1. Be (0001) [P6₃/mmc]/Yb (100) [Fm3̄m] stack: r2SCAN+rVV10 work of separation (WoS) 2.27 J m-2, shortest nearest-neighbour distance across the interface 2.66 angstrom
2. P63/mmc MnSb(10-10) on P4/nmm BiOBr(001): r2SCAN+rVV10 (remark: this method failed a lab check: work of separation) work of separation (WoS) 0.25 J m-2
3. LiTaO₃ (112̄0) [R3c]/La₂Hf₂O₇ (110) [Fd3̄m] stack: r2SCAN+rVV10 work of separation (WoS) 1.61 J m-2, shortest nearest-neighbour distance across the interface 1.94 angstrom, interfacial dipole shift 0.93 eV
4. Pnna GeAsSe(001) on R-3m MgCN2(01-12): r2SCAN+rVV10 work of separation (WoS) 0.28 J m-2, shortest nearest-neighbour distance across the interface 3.24 angstrom, interfacial dipole shift 0.02 eV
5. ZrRu (110) [Pm3̄m]/LaAlO₃ (110) [Pm3̄m] stack: r2SCAN+rVV10 (remark: this method failed a lab check: work of separation) work of separation (WoS) 1.94 J m-2
6. Pnma NiSi(111) on Fm-3m YSb(100): r2SCAN+rVV10 work of separation (WoS) 1.95 J m-2, shortest nearest-neighbour distance across the interface 2.49 angstrom, contact potential across the interface 0.42 eV
7. Mo₃Ga (111) [Pm3̄n]/HfS₂ (0001) [P3̄m1] stack: r2SCAN+rVV10 (remark: this method failed a lab check: work of separation) work of separation (WoS) 1.75 J m-2
8. Ta₃B₂ (100) [P4/mbm]/NbN (101̄0) [P6̄m2] stack: r2SCAN+rVV10 work of separation (WoS) 3.70 J m-2, shortest nearest-neighbour distance across the interface 1.96 angstrom, contact potential across the interface -1.28 eV
9. ZrC (100) [Fm3̄m]/ZrN (100) [Fm3̄m] stack: r2SCAN+rVV10 work of separation (WoS) 4.13 J m-2, shortest nearest-neighbour distance across the interface 2.26 angstrom, contact potential across the interface 1.74 eV
10. BaSiO₃ (001) [P2₁2₁2₁]/NbBO₄ (110) [I4₁/amd] stack: r2SCAN+rVV10 work of separation (WoS) 0.52 J m-2, shortest nearest-neighbour distance across the interface 2.04 angstrom, interfacial dipole shift -2.01 eV
11. V₈N (100) [P4₂/mnm]/PbSe (100) [Fm3̄m] stack: r2SCAN+rVV10 (remark: this method failed a lab check: work of separation) work of separation (WoS) 2.82 J m-2
12. Ni₃Si (111) [Pm3̄m]/LaOF (101) [P4/nmm] stack: r2SCAN+rVV10 (remark: this method failed a lab check: work of separation) work of separation (WoS) 1.25 J m-2
13. P63/mmc WSe2(0001) on I-42d AgAlTe2(103): r2SCAN+rVV10 work of separation (WoS) 0.22 J m-2, shortest nearest-neighbour distance across the interface 2.82 angstrom, interfacial dipole shift -0.38 eV
14. Nb₂O₅ (100) [C2/c]/MgTiO₃ (011̄2) [R3̄] stack: r2SCAN+rVV10 work of separation (WoS) 2.52 J m-2, shortest nearest-neighbour distance across the interface 1.91 angstrom, interfacial dipole shift 1.62 eV
15. TaBO₄ (100) [I4₁/amd]/Rb₂Te (110) [Fm3̄m] stack: r2SCAN+rVV10 work of separation (WoS) 0.65 J m-2, shortest nearest-neighbour distance across the interface 2.63 angstrom, interfacial dipole shift 2.43 eV
16. ScSb (100) [Fm3̄m]/YInO₃ (101̄0) [P6₃cm] stack: r2SCAN+rVV10 (remark: this method failed a lab check: work of separation) work of separation (WoS) 1.31 J m-2